r2SCAN run on cubic Mo (Im-3m, No. 229), [100] tensile test at a constant confining pressure of 4 GPa, other stresses relaxed, stress and strain measured from the hydrostatically compressed state finished: d(Mo–Mo) (most elongated Mo–Mo bond, tensile strain ε = 0%) = 3.136 Å, d(Mo–Mo) (most elongated Mo–Mo bond, tensile strain ε = 1%) = 3.168 Å, d(Mo–Mo) (most elongated Mo–Mo bond, tensile strain ε = 2.5%) = 3.215 Å, d(Mo–Mo) (most elongated Mo–Mo bond, tensile strain ε = 5%) = 3.293 Å, d(Mo–Mo) (most elongated Mo–Mo bond, tensile strain ε = 7.5%) = 3.371 Å, d(Mo–Mo) (most elongated Mo–Mo bond, tensile strain ε = 10%) = 3.450 Å